Simulation summary

At the r2SCAN on HSE06 geometries level, a Ba–S defect pair (Ba<sub>Hf</sub>–S<sub>O</sub>) in monoclinic hafnium oxide in P2<sub>1</sub>/c, monoclinic (charge -1, spin 1/2, on the O site with 3 Hf at a mean 2.08 Å, about C1 symmetry, nucleus: Ba with 6 O at 2.36 to 2.61 Å and 1 S at 2.97 Å, part of the defect, 2.97 Å from the atom with the most spin) (remark: this charge is never the stable one) shows a quadrupole coupling constant eQV_zz/h of ¹³⁷Ba of 106 MHz and a Voronoi atomic spin population ρ of 0.025 electrons.